Computed values

| formula | space group | case | functional | result |
|---|---|---|---|---|
| Mo₃AlO₈(101̄) surface | P1̄, No. 2 | - | r²SCAN | surface energy 1.47 J/m² |
| RbCu2TaTe4 | Ama2 | temperature: 300 | Boltzmann equation in PET-MAD, on a structure that the potential relaxed and DFT didn't | orientationally averaged κph at T = 300 K from the BTE with MLIP force constants 0.30 W/(m K); κL along the highest-κL direction (BTE, MLIP, 300 K) 0.44 W/(m K); smallest eigenvalue of κ_lat (ML potential, phonon BTE, T = 300 K) 0.19 W/(m K); MLIP-based Boltzmann-transport lattice thermal conductivity anisotropy (highest/lowest direction) at 300 K 2.33; directionally averaged lattice thermal conductivity κL of the isotopically pure crystal at 300 K from the phonon BTE with an ML potential 0.31 W/(m K); MLIP-predicted mean relative line width of the phonon modes at 300 K from the Peierls-Boltzmann equation 5.60 % |
| Be₃SiAs₂Se₂ | Pmc2₁, No. 26 | - | r²SCAN | r2SCAN phonon thermal conductivity in the a direction at 300 K from Boltzmann transport theory 78.16 W/(m K); lattice thermal conductivity along the b axis at 300 K (BTE, r2SCAN) 39.64 W/(m K); κL,c(300 K) from DFT (r2SCAN) + phonon BTE 66.64 W/(m K); phonon MFP at 50% of cumulative κL at 300 K from the Boltzmann transport equation with r2SCAN 148.4 nm; lattice contribution to the thermal conductivity at 300 K (directional average, single isotope per element, r2SCAN + BTE) 87.67 W/(m K); four-phonon (4ph) share of scattering among the phonons responsible for heat transport at 300 K from the Peierls–Boltzmann equation in r2SCAN 8.4 % |
| GaYNd₆ | P4/mmm, No. 123 | - | r²SCAN | formation energy per atom -0.15 eV/atom |